DFT results

Formula; Space group; System; Theory; Remark; Result
Cd3Hg3STe5; Cm; Cu substituting for Hg (site 1 of 3), 1 in 9; RPBE; doubtful: it includes the strain energy of another functional's geometry; substitution energy 1.15 eV
3C-silicon carbide(110) slab; -; 10.8 Å film, hydrogen-capped; DFT (PBEsol); -; electron affinity (EA) 3.37 eV
monoclinic CoGe; C2/m; (110) surface, 10.6 Å film; BLYP; doubtful: it includes the strain energy of another functional's geometry; γ_surf 0.88 J/m^2
monoclinic Ti2IrPdSi4; Pm; neutral titanium vacancy (site 2 of 2), 32-atom cell, from the pure elements; PET-OMat-S (machine-learned potential); -; ΔEf 1.32 eV